Simulation summary

Formula; Space group; Case; Theory; Remark; me* [mₑ]
rhombohedral AlCu₂InO₄; R3̄m; -; r2SCAN+D3(BJ)-ATM; -; 0.68
Ba2CdS3; P-3m1; -; HSE; -; 0.29
beta′-MoO₃; -; under 4.5 GPa; r²SCAN; doubtful; 0.64
BaHfAs2O8; P-3m1; on the lattice of BaHfP2O8; GGA-PBEsol; -; 0.48
RbBrCl2; R-3m; +2% biaxial strain in the (0001) plane; HSE; -; 0.94
rhombohedral Al₂BaHfO₆; R32; -; SCAN; -; 0.57
monoclinic C₁₀H₁₂N₂; P2₁/c; -; PBEsol+D3(BJ); -; 1.51
orthorhombic CTe₂; Pbcn; -; rVV10; doubtful; 0.59
orthorhombic Br₈CdCu₄Hg; Amm2; -; LDA; -; 0.17
monoclinic Ba₂HgO₄Zn; P2/m; -; SCAN+rVV10; -; 0.65
rhombohedral Hf₂PtSe₆; R3̄; -; rMS-RPBEl; -; 0.89
hexagonal BaFGeKO₃; P6̄m2; -; r²SCAN; -; 0.57
rhombohedral HfLu₂O₆Sr; R3̄; +1% equibiaxial strain in (0001); GGA-PBEsol; -; 0.43
trigonal Hf₄S₉SeZr; P3m1; -; SCAN; -; 0.76
K2TeO4; I4/mmm; -; r²SCAN; -; 0.65
monoclinic LuMg₃N₃O₃Sc₂; C2/m; -; HISS; -; 0.31